PBEsol predicts that Mo3W5 [Cmmm] (on the lattice of Ta3W5) has a density of states within about 0.2 eV of the Fermi level of 0.493 states/eV per atom.

PBEsol predicts that RbTe [Pbam] has an elastic Debye temperature of 140.7 K.

HSE06 predicts that Cu2Al3 [P-3m1] (on the lattice of Ru2Al3) has a lowest optical phonon at the zone centre (negative if imaginary) of 115.4 cm⁻¹.

PET-OMat-S (machine-learned potential) gives BaCaZn2Ge2 [Imm2] a formation energy of -0.5 eV/atom.

PBEsol gives Hf3ZrCN3 [Pmmm] a density of states within about 0.2 eV of the Fermi level of 0.291 states/eV per atom, a shear modulus (Hill average) of 182.8 GPa, a Young's modulus (Hill average) of 449.6 GPa, a Poisson's ratio (Hill average) of 0.230, a longitudinal speed of sound in a polycrystal of 6.559 km/s and a transverse speed of sound in a polycrystal of 3.885 km/s.

PBEsol gives CrFeCoSi [F-43m] a density of 7.497 g/cm³, a mean distance to the nearest neighbour of 2.411 Å, a lattice constant a of 5.568 Å and a mean distance from the Fe site to its 8 nearest neighbours of 2.411 Å.

SevenNet-0 (machine-learned potential) gives PdNi4AlP [P4/mmm] a shear modulus (Hill average) of 52.18 GPa, a Young's modulus (Hill average) of 142.9 GPa, an elastic constant C11 of 232.8 GPa, an elastic constant C12 of 186.2 GPa, an elastic constant C13 of 138.6 GPa and an elastic constant C33 of 250.0 GPa.

HSE06 gives PtAg2Cu [Cmmm] a lowest optical phonon at the zone centre (negative if imaginary) of 56.25 cm⁻¹.

LDA predicts that ScZrCoZn [P4mm] (+4.5% shear strain between [001] and [100]) has a density of states within about 0.2 eV of the Fermi level of 0.990 states/eV per atom, a mean Fermi velocity of 2.545 10⁵ m/s and a largest spin moment on one atom of 0.000 μB.

PBEsol gives K2Li2ZrTe4 [C222] a bulk modulus of 14 GPa.

HSE06 predicts that Ag2CuIn [I4/mmm] has a formation energy of 0.0 eV/atom.

PBEsol gives Hf5GaN4 [I4/m] (at 6 GPa) (remark: without LO-TO splitting) a highest zone-center phonon of 545 cm-1.

r2SCAN gives La3NbO7 [Cmcm] a computed smallest direct gap of 3.490 eV.

PBEsol predicts that VNi [P2/m] has a bulk modulus of 227 GPa.

HSE06 gives TaMo2 [Fd-3m] (remark: without LO-TO splitting) a highest zone-center phonon of 370 cm-1.

PBEsol predicts that MoIr2Al [P4/mmm] has an elastic Debye temperature of 460.2 K.